First-principles data

Compound	Symmetry	System	Method	Remark	Result	measured
baddeleyite-type TiO2	P21/c	-	GW (G₀W₀@PBE)	-	theoretical largest energy gap near the Fermi level 3.674 eV; theoretical energy gap between occupied and unoccupied states 3.674 eV	TiO2 (phase not stated): band gap = 3.0 eV (298 K)
FeRhCu2	I-4m2	(100) surface, 3.7 Å film	DFT (PBEsol)	-	magnetic moment 0.72 Bohr magnetons per atom	-
Ti2TaMoSi4	Pmm2	neutral Mo vacancy, 32-atom cell	MGGAC	-	electronic density of states near the Fermi level (within about 0.4 eV) 0.511 states/eV per atom	-
CaNaClBr2	Cmcm, #63	-	DFT (PBEsol)	-	theoretical minimum direct energy gap 4.200 eV	-
RhNaRb2F6	Fm-3m, #225	(110) surface, 6.0 Å thick film	HSE06 hybrid DFT	-	EA 2.12 eV	-
Co2PtTe4	Fd-3m	neutral Pt-on-Co antisite, 28-atom cell	PBEsol+DMFT	-	maximum dynamically screened moment of a d shell in the paramagnetic state 0.055 Bohr magnetons; maximum instantaneous local moment of a d shell 1.326 Bohr magnetons	-
K4RbF5	-	(110)-oriented film, ~11 Å slab cut parallel to {321} of the cubic parent structure, with Tl occupying the outermost K sites	r2SCAN meta-GGA	-	EA 1.08 eV	-
ScYN2	P-3m1, #164	substitutional C impurity at the N site (next to 6 Y), 1-in-24 replacement	DFT-LDA	doubtful: the run may have ended in a false, metastable or unconverged electronic or spin state	total spin magnetic moment of the cell 0.001 Bohr magnetons; largest local magnetic moment (spin contribution) 0.000 Bohr magnetons	-